First-principles data

1. Ag4Si (#65): PET-MAD-S 1.6 (machine-learned potential) isotropic shear modulus μ (Hill approximation) 27.06 GPa, E_Hill 73.40 GPa, VRH Poisson's ratio 0.356, polycrystalline longitudinal sound velocity 3.771 km s⁻¹, isotropic aggregate VS 1.782 km s⁻¹, Debye characteristic temperature from elastic data 228.2 K